First-principles data

[r²SCAN+D4+SOC] Ga4N3As (No. 6), Va_Ga^{×} (site 2 of 4), 32-atom supercell, referenced to the pure elements (remark: doubtful: it includes the strain energy of another functional's geometry): defect formation energy = 2.87 eV
[PET-OMAD-S (machine-learned potential)] PdBiTe (No. 198), Va_Te^{×}, 24-atom supercell, referenced to the pure elements: defect formation energy = 1.85 eV
[r²SCAN+D3(BJ)] In2SnTe (No. 122), Sn_Te^{×}, 32-atom supercell, referenced to the pure elements (remark: doubtful): defect formation energy = 1.36 eV
[DFT (PBEsol)] V6GeSb (No. 200), Sb_Ge^{×}, 32-atom supercell, referenced to the pure elements: defect formation energy = 0.36 eV
[AM05] SrRhCoSi2 (I-4m2), neutral Co vacancy, 25-atom cell, from the pure elements (remark: doubtful: it includes the strain energy of another functional's geometry): defect formation energy = 2.03 eV
[r2SCAN meta-GGA] Ca3Pd2 (R-3), neutral Pd-on-Ca antisite (14-fold site), 30-atom cell, Ca-rich: defect formation energy = 1.90 eV
[r2SCAN meta-GGA] YGaAl2 (No. 123), Va_Al^{×}, 32-atom supercell, referenced to the pure elements: defect formation energy = 0.85 eV
[DFT (PBEsol)] Sr4Ga3Ge (Pmm2), neutral O interstitial, 32-atom cell, from the pure elements: defect formation energy = -4.34 eV
[HSE06 hybrid DFT] HfNbN2 (No. 57), Va_N^{×} (next to 4 Hf and 2 Nb), 32-atom supercell, referenced to the pure elements (remark: doubtful: it includes the strain energy of another functional's geometry): defect formation energy = 3.17 eV
[HSE06 hybrid DFT] Ca2Mg3Zn (P63/mmc), neutral N interstitial, 36-atom cell, from the pure elements (remark: doubtful: it includes the strain energy of another functional's geometry): defect formation energy = -0.72 eV
[PET-MAD-S 1.6 (machine-learned potential)] Zr2NbMoS8 (No. 44), Va_S^{×} (site 4 of 4), 24-atom supercell, referenced to the pure elements (remark: doubtful: it includes the strain energy of another functional's geometry): defect formation energy = 2.83 eV
[HSE06 hybrid DFT] BaSr2CrF8 (No. 2), Va_Sr^{×}, 36-atom supercell, referenced to the pure elements: defect formation energy = 5.44 eV
[PET-OMat-S (machine-learned potential)] Ca5Zn2Al (No. 69), Va_Al^{×}, 32-atom supercell, referenced to the pure elements: defect formation energy = 0.96 eV
[optB88-vdW] Hf6TiC7 (No. 166), C_i^{×}, 42-atom supercell, referenced to the pure elements (remark: doubtful: it includes the strain energy of another functional's geometry): defect formation energy = 2.78 eV
[DFT-LDA] AgCN4H4 (No. 2), H_i^{×}, 40-atom supercell, referenced to the pure elements (remark: doubtful: it includes the strain energy of another functional's geometry): defect formation energy = 0.78 eV
[r²SCAN+D3(BJ)] Zr6RhAs2 (No. 157), Va_Zr^{×} (14-fold site), 27-atom supercell, referenced to the pure elements: defect formation energy = 2.53 eV
[HSE06 hybrid DFT] TaW5Mo6 (No. 71), Va_Mo^{×} (next to 2 Ta and 6 W), 24-atom supercell, referenced to the pure elements (remark: doubtful: it includes the strain energy of another functional's geometry): defect formation energy = 4.04 eV
[DFT-LDA] SrCa8Pd6 (R-3), neutral Sr interstitial, 30-atom cell, from the pure elements (remark: doubtful: it includes the strain energy of another functional's geometry): defect formation energy = -0.55 eV
[HSE06 hybrid DFT] RhTeBr, Te_Br^{×} in a sheet, 36-atom supercell, referenced to the pure elements (remark: doubtful: it includes the strain energy of another functional's geometry): defect formation energy = 1.28 eV
[r2SCAN meta-GGA] AgAl5 (P3m1), neutral B interstitial, 48-atom cell, Al-rich: defect formation energy = 1.05 eV
[r2SCAN meta-GGA] BaYMn4P4 (No. 123), Va_P^{×} (4-fold site), 40-atom supercell, referenced to the pure elements: defect formation energy = 3.29 eV
[HSE06 hybrid DFT] Sc2GeTe (No. 166), Va_Sc^{×}, 28-atom supercell, referenced to the pure elements (remark: doubtful: it includes the strain energy of another functional's geometry): defect formation energy = 4.53 eV
[r²SCAN+rVV10] CdZn2O3 (No. 9), Va_Cd^{×}, 36-atom supercell, referenced to the pure elements (remark: doubtful: it includes the strain energy of another functional's geometry): defect formation energy = 5.25 eV
[HSE06 hybrid DFT] Sr2TiGaO6 (No. 225), Va_Sr^{×}, 30-atom supercell, referenced to the pure elements (remark: doubtful: it includes the strain energy of another functional's geometry): defect formation energy = 10.99 eV
[MACE-MPA-0 (machine-learned potential)] ordered Hf0.75Zr0.25Co (No. 166), Co_Hf^{×} (site 2 of 2), 32-atom supercell, referenced to the pure elements: defect formation energy = 1.12 eV
[mBEEF] In5GaP4Sb2 (No. 21), In_P^{×}, 24-atom supercell, referenced to the pure elements (remark: doubtful: it includes the strain energy of another functional's geometry): defect formation energy = 1.96 eV
[r2SCAN meta-GGA] MoCu2Al6 (No. 164), Cu_Mo^{×}, 36-atom supercell, referenced to the pure elements: defect formation energy = -0.64 eV
[r2SCAN meta-GGA] Ba2GaSnAs (No. 2), Sn_As^{×}, 30-atom supercell, referenced to the pure elements: defect formation energy = 2.22 eV
[MACE-MPA-0 (machine-learned potential)] Ti2InS (No. 160), O_i^{×}, 28-atom supercell, referenced to the pure elements: defect formation energy = -3.02 eV
[r²SCAN+D3(BJ)-ATM] Ta6NbVC4 (No. 156), neutral vanadium-on-niobium antisite defect, 48-atom supercell, referenced to the pure elements (remark: doubtful: it includes the strain energy of another functional's geometry): defect formation energy = 0.32 eV
[HSE06 hybrid DFT] Ga2Al5As7 (R3m), neutral As vacancy (site 2 of 7), 42-atom cell, from the pure elements (remark: doubtful: it includes the strain energy of another functional's geometry): defect formation energy = 3.83 eV
[DFT (PBEsol)] RhMn3Te8, Va_Mn^{×} in a sheet, 36-atom supercell, referenced to the pure elements (remark: doubtful): defect formation energy = 1.61 eV